Calculated properties

[PET-OMat-S (machine-learned potential)] tetragonal HfTiZrSn (#99): formation energy from the elements = -0.21 eV atom⁻¹